Formula; Case; Theory; Elevation of H relative to its starting height at an elapsed time of 1.75 fs [Å]; Elevation of H relative to its starting height at an elapsed time of 4.09 fs [Å]; Elevation of H relative to its starting height at an elapsed time of 8.78 fs [Å]; Elevation of H relative to its starting height at an elapsed time of 16.12 fs [Å]; Elevation of H relative to its starting height at an elapsed time of 24.48 fs [Å]
Si(100)-(2×1), with one OH and one H on each dimer, and every OH on the same side of the row; recoil ejection of H from the surface, kick along the outward normal to the H atom, which has 1 H-O bond to the surface and is outermost, 1.18 nm² cell at 0 K, one trajectory after a recoil of 5.482 eV; r²SCAN molecular dynamics; 0.53; 1.02; 1.53; 2.02; 2.53